Q: What does r²SCAN+rVV10 shifted to the HSE06 gap give for scandium(III) sulfide (space group P-3m1)?
A: The static refractive index n(0) is 2.55, the ε∞ is 6.51, the index of refraction at 589 nm is 2.74, the birefringence in the long-wavelength limit is 0.229, the optical anisotropy Δn (589 nm) is 0.288 and the optical absorption edge at 1 μm⁻¹ (direct transitions only) is 3.33 eV.

Task: estimate the r²SCAN+U+rVV10 result for BaCu2MnBr8 (space group C2/m).
Answer: local magnetic moment on Cu -0.47 μB and local magnetic moment on Mn 4.40 μB

Task: estimate the r²SCAN+U result for Mn(SO4)2 (space group R3).
Answer: Mn 3d electron count per atom (filled states) 4.8, normalized first moment of the occupied Mn 3d projected density of states about the VBM -4.34 eV, S 3p electron count per atom (filled states) 1.2, normalized first moment of the occupied S 3p projected density of states about the VBM -6.19 eV, O 2p electron count per atom (filled states) 4.8 and normalized first moment of the occupied O 2p projected density of states about the VBM -3.09 eV

Task: estimate the r²SCAN+rVV10 result for RbPbI3 (space group Pnma).
Answer: energy above the hull (EAH) 0.0 meV per atom, cohesive energy 2.81 eV/atom, density ρ 5.28 g/cc and DFT+SOC formation energy -1.095 eV/atom